Compound & Symmetry & System & Theory & Remark & Result \\
\hline
CoAg$_{3}$Cu$_{2}$(100) surface & C2/m & film 12.3 angstroms in thickness & DFT (PBEsol) & - & electronic DOS in a window of about ±0.2 eV centered on the Fermi energy 0.817 states/eV per atom; DOS spin polarization near E$_{F}$ -63.69 %; largest atomic spin magnetic moment 1.579 μB \\
orthorhombic perovskite strontium tin oxide(001) surface & Pnma & film 5.7 angstroms in thickness & DFT (r2SCAN) & - & electron affinity 2.68 eV \\
ordered InSe$_{0.5}$S$_{0.5}$ & P6$_{3}$mc & neutral missing In atom (site 2 of 4), 48-atom supercell & DFT (r2SCAN) & doubtful & net spin magnetization integrated over the cell 1 μB; largest atomic spin magnetic moment 0.237 μB \\
NiAg$_{2}$CuO$_{4}$ & P2/m & neutral Cu interstitial, pure-element reservoirs, 32-atom supercell & DFT (PBEsol) & doubtful: this method may have relaxed the cell to another structure than the given one & formation energy E$_{f}$ 0.67 eV \\
Hf$_{4}$AuZnC$_{2}$ & P-6m2 & - & hybrid DFT (HSE06) & - & theoretical energy gap 0.00 eV \\
K$_{2}$LiRhH$_{6}$ & Fm-3m & - & DFT (r2SCAN) & - & volume per atom 11.8 A^3/atom \\
Ta$_{2}$Nb$_{4}$CN$_{5}$ & P-6m2 & N-site Sb (site 1 of 3), 1 out of 20 & r2SCAN+D3(BJ) & - & electronic DOS in a window of about ±0.4 eV centered on the Fermi energy 0.281 states/eV per atom \\
Y$_{3}$Pd$_{2}$Al & P4/mmm & - & DFT (PBEsol) & - & E$_{form}$ -0.72 eV per atom \\
Sc$_{3}$Ir$_{2}$Ga$_{3}$ & P31m & Sc-site Hf, 1 out of 9 & r2SCAN+SOC & - & electronic DOS in a window of about ±0.4 eV centered on the Fermi energy 0.549 states/eV per atom \\
ordered Cd$_{0.2}$Zn$_{0.8}$S$_{0.6}$Te$_{0.4}$(010) surface & Imm2 & film 8.1 angstroms in thickness & DFT (PBEsol) & - & theoretical smallest valence-to-conduction band gap at the same k-point 0.982 eV \\
Ta4FeP & P4/mcc & Ni substituting for Fe, 1 in 4 & r2SCAN+rVV10 & - & electronic DOS in a window of about ±0.4 eV centered on the Fermi energy 0.706 states/eV per atom \\
Ca2MgPd3Sb4 & P-4m2 & Y substituting for Ca, 1 in 8 & SG4 & doubtful: it includes the strain energy of another functional's geometry & substitutional energy -0.21 eV \\